DFT results

Ti4Ni2Zn5 in P2/m by r2SCAN => magnetisation 0.011 T, spin polarisation at Fermi level -10 %
Co4Ni2Pd3 in C2/m by r2SCAN => magnetisation 1.07 T, spin polarisation at Fermi level -68 %
rubidium nickel platinum oxide (Rb<sub>2</sub>NiPt<sub>2</sub>O<sub>6</sub>) in #12 by r²SCAN+U => magnetisation 0.15 T
Ti<sub>3</sub>Ta<sub>2</sub>Co<sub>2</sub> intermetallic in #12 by r2SCAN => magnetisation 0.060 T, spin polarisation at Fermi level -2 %
ordered Hf<sub>0.5</sub>Ti<sub>1.5</sub>Fe in #123 by r2SCAN => magnetisation 0.044 T, spin polarisation at Fermi level -1 %
barium gadolinium oxide (BaGdO<sub>3</sub>) in #74 by r2SCAN => magnetisation 0.84 T, spin polarisation at Fermi level 100 %
Ra2UF8 in C2/m by r²SCAN+U => magnetisation 0.13 T
RbAc2US6 in R3 by r²SCAN+rVV10 => magnetisation 0.037 T
YScMg<sub>2</sub> intermetallic in #123 by r2SCAN => magnetisation 0.028 T, spin polarisation at Fermi level -9 %
FeCoRh2 in P4/mmm by r2SCAN => magnetisation 1.69 T, spin polarisation at Fermi level -71 %
gadolinium yttrium vanadium oxide (GdY<sub>3</sub>V<sub>4</sub>O<sub>16</sub>) in #21 by r2SCAN => magnetisation 0.25 T
TiCrRuAl intermetallic in #216 by r2SCAN => magnetisation 0.62 T